strontium nickel cobalt oxide (SrNiCo2O6) (P-1) by r2SCAN+U → largest atomic magnetic moment 2.76 μB, magnetic polarization J 0.00 T